DFT results

With PBEsol, we obtain for ordered AlAs0.375Sb0.625 [#160] (at 4 GPa) (remark: doubtful) an effective mass of electrons of 0.35 m_0. With r2SCAN, we obtain for PdNi7Si8 [#8] a lattice constant a of 11.31 Å, a lattice parameter b of 6.663 Å, a unit-cell edge length c of 5.216 Å, a density ρ of 6.269 g/cm^3, an average nearest-neighbor distance ⟨d_NN⟩ of 2.281 Å and a conventional-cell β of 90.12 deg. Calculations on ordered Co2Ge0.5Si0.5 [#123] (on the lattice of Pt4GeSi) with PBEsol yield a magnetic moment of 0.58 μB/atom. Calculations on Ca2CdPBi [Cmc21] with r2SCAN yield a ΔE_f of -0.91 eV atom⁻¹. With optB86b-vdW, we obtain for tantalum digermanide (TaGe2) [#62] an average DOS within approximately ±0.4 eV of the Fermi level of 0.473 states/eV per atom. With r2SCAN+D4, we obtain for selenium monosulfide (SeS) [#1] (at 6 GPa) (remark: doubtful) a m_h* (harmonic average over directions) of 0.302 m_0. With r2SCAN+rVV10, we obtain for ordered WSe0.25Te1.75 [#6] (+2.4% uniaxial strain along [100], other dimensions held) an effective mass of electrons of 0.47 m_0. Calculations on Sr3Au2Zn2As4 [#164] with PET-MAD-S 1.6 (machine-learned potential) yield a lowest ω_opt(Γ) (< 0 if imaginary) of 35.73 cm^-1. Calculations on MoPt2Se5Te [#8] (-0.75% uniaxial strain along [010]) with r2SCAN+rVV10 yield a lattice constant a of 6.178 Å, a lattice parameter b of 11.05 Å, a unit-cell edge length c of 6.441 Å, a density ρ of 8.046 g/cm^3, an average nearest-neighbor distance ⟨d_NN⟩ of 2.482 Å and a minimum first-shell coordination distance d_min of Mo of 2.386 Å. Calculations on Ti2Ir3Ni2Al3 [P4mm] with WC yield an average DOS within approximately ±0.2 eV of the Fermi level of 0.680 states/eV per atom. With PBEsol, we obtain for MgZn3Te4 [P-43m] an effective mass of electrons of 0.10 m_0. With RPA@r2SCAN, we obtain for AuZn5 [#65] a ΔE_f of -0.09 eV atom⁻¹. Calculations on YNi3B2 [#191] with LDA (remark: doubtful: it includes the strain energy of another functional's geometry) yield a ΔE_f of -0.51 eV atom⁻¹. With PBEsol, we obtain for BeAu2GeSe4 [#40] a volume per atom of 22.9 Å³ per atom. With PBEsol, we obtain for ordered Sn0.3125Ge0.25Si0.4375 [#6] a ΔE_f of 0.14 eV atom⁻¹. With OFR2, we obtain for CrVZrN3 [#156] (+1.5% biaxial strain in the (0001) plane, other dimensions held) (remark: doubtful) an average DOS within approximately ±0.2 eV of the Fermi level of 0.573 states/eV per atom, a degree of spin polarisation around E_F of -36.97 % and a largest local magnetic moment (spin contribution) of 2.490 μB.